Computed values

When Ca2RuInN (space group P4/mmm, no. 123) is calculated with r2SCAN meta-GGA, the unscreened Drude plasma energy is 4.51 eV, the minimum unscreened ħω_p over polarizations is 3.99 eV, the ħω of the lowest plasmon is 8.74 eV, the −Re(ε)/Im(ε) at a wavelength of 633 nm is 0.67, the solar absorptance of an opaque sample is 36 % and the daylight transmission at 10 nm thickness is 30 %.
We ran r2SCAN+rVV10 on C17H11NO (space group P-1, no. 2) and found that its dE_g/dP is -119 meV/GPa, its theoretical volumetric deformation potential of the energy gap is 1.47 eV, its theoretical logarithmic volume derivative of the minimum direct bandgap is 1.43 eV and its B is 12.3 GPa.
We ran r2SCAN meta-GGA on ZrPdPt2 (space group P4/mmm) and found that its bulk resistivity times mean free path along the axis where the product is largest is 57.5 ×10⁻¹⁶ Ω m².
We ran r2SCAN+U on NiAuO2 (space group R-3m, no. 166) and found that its incompressibility is 170 GPa.
When IrAu2Zn3 (space group Cmmm, no. 65) is calculated with r2SCAN meta-GGA, the L* (CIELAB colour) is 81, the colour parameter a* is 1, the b* coordinate in CIELAB colour space is 9 and the C* is 9.
We ran r2SCAN meta-GGA on Ca8In2Al (space group Immm, no. 71) and found that its D_calc is 2.68 g cm⁻³.
We ran HSE06 hybrid DFT on K2HoYTe4 (space group P2/m) (remark: 4f levels left out) and found that its theoretical direct gap Eg^dir is 1.94 eV, its theoretical Eg (with SOC) is 1.64 eV and its theoretical minimum direct band gap with spin-orbit coupling is 1.64 eV.
We ran r2SCAN meta-GGA on K3Cr11S18 (space group C2/m, no. 12) and found that its average net Bader charge per K atom is 0.84 e, its average net Bader charge per Cr atom is 1.40 e and its average net Bader charge per S atom is -0.99 e.
We ran r2SCAN meta-GGA on BaMg2Zn6 (space group Immm) and found that its 450 nm reflectance is 69 %, its 550 nm reflectance is 65 %, its 633 nm reflectance is 64 % and its 650 nm reflectance is 64 %.
When Li4IrTcO6 (space group C2, no. 5) is calculated with r2SCAN meta-GGA, the number of electrons in occupied 5d states per Ir atom is 6.9, the occupied Ir 5d band center relative to the valence band maximum is -3.68 eV, the number of electrons in occupied 4d states per Tc atom is 4.8, the occupied Tc 4d band center relative to the valence band maximum is -4.28 eV, the number of electrons in occupied 2p states per O atom is 5.0 and the occupied O 2p band center relative to the valence band maximum is -4.36 eV.
We ran r2SCAN+U on CeCu3Cr4O12 (space group Im-3, no. 204) and found that its elastic tensor component C11 is 397 GPa, its elastic tensor component C12 is 144 GPa and its elastic tensor component C44 is 109 GPa.
We ran r2SCAN meta-GGA on Mg2Ag3Zn (space group Cmmm, no. 65) and found that its bulk resistivity times mean free path along the axis where the product is largest is 14.1 ×10⁻¹⁶ Ω m².
We ran r2SCAN+U+rVV10 on Na2LiMnBr6 (space group P1, no. 1) and found that its effective valence band density of states (300 K) is 6.8e+19 cm⁻³, its valence-band separation Ev1 − Ev2 within the VBM spin channel is 0.25 eV and its separation of the valence-band edges of the two spin channels is 0.33 eV.
When Li2CuCl4 (space group C2/m, no. 12) is calculated with r2SCAN+U, the maximum integrated spin magnetization within an atomic sphere is 0.60 μ_B.
When C10H10Cl2N2O2 (space group P21, no. 4) is calculated with r2SCAN+rVV10, the E above hull is 334 meV per atom, the cohesive energy is 4.75 eV atom⁻¹ and the D_calc is 1.58 g cm⁻³.
We ran r2SCAN meta-GGA on Mg14NbSn (space group Amm2, no. 38) and found that its magnitude of the spin contribution to the niobium magnetic moment in the presence of SOC is 1.57 μ_B.
We ran r2SCAN meta-GGA on Pt9CuAl2 (space group P4/mmm) and found that its Re εr at 633 nm wavelength is 0.53 and its imaginary part of the dielectric function at 633 nm is 35.
When Fe2Ge (space group I4/mmm, no. 139) is calculated with r2SCAN meta-GGA, the average net Bader charge per Fe atom is 0.16 e and the average net Bader charge per Ge atom is -0.32 e.
When Sr2Ga2Al3 (space group C2/m) is calculated with r2SCAN meta-GGA, the volume-normalized absorption cross section of a small nanosphere in water (400–700 nm) is 13 μm²/μm³ and the volume-normalized absorption cross section of a small nanosphere in water (700–1350 nm) is 5.7 μm²/μm³.
When Cs2UAs2S6 (space group C2/m, no. 12) is calculated with r2SCAN+rVV10, the nearest-neighbour As–S distance is 2.24 Å, the nearest-neighbour U–S distance is 2.40 Å and the nearest-neighbour Cs–S distance is 3.50 Å.
When ZnTaNbO6 (space group P21212, no. 18) is calculated with r2SCAN meta-GGA, the a-axis hole mass mh,a is 1.5 m0, the effective mass of holes in the b direction is 4.0 m0 and the hole effective mass along the c axis is 11 m0.
When Y4GaSn3 (space group Pmm2, no. 25) is calculated with r2SCAN meta-GGA, the Y 4d partial density of states at the Fermi level per eV per Y atom is 0.84, the Ga 4s partial density of states at the Fermi level per eV per Ga atom is 0.011, the Ga 4p partial density of states at the Fermi level per eV per Ga atom is 0.30, the Sn 5s partial density of states at the Fermi level per eV per Sn atom is 0.006 and the Sn 5p partial density of states at the Fermi level per eV per Sn atom is 0.20.
When CaY4Ag5 (space group P4/mmm, no. 123) is calculated with r2SCAN meta-GGA, the volume-normalized absorption cross section of a small nanosphere in water (400–700 nm) is 36 μm²/μm³ and the volume-normalized absorption cross section of a small nanosphere in water (700–1350 nm) is 6.7 μm²/μm³.
We ran r2SCAN meta-GGA on NiAgAs2 (space group P-3m1, no. 164) and found that its average atomic basin volume of nickel from Bader analysis is 11.2 Å^3, its average atomic basin volume of silver from Bader analysis is 18.5 Å^3 and its average atomic basin volume of arsenic from Bader analysis is 19.4 Å^3.